First-principles data

Heusler ErPd2In / r2SCAN meta-GGA / N(E) within ~0.4 eV of EF 1.275 states/eV per atom / near-EF spin polarization -63.02 % / largest on-site spin moment 2.866 μB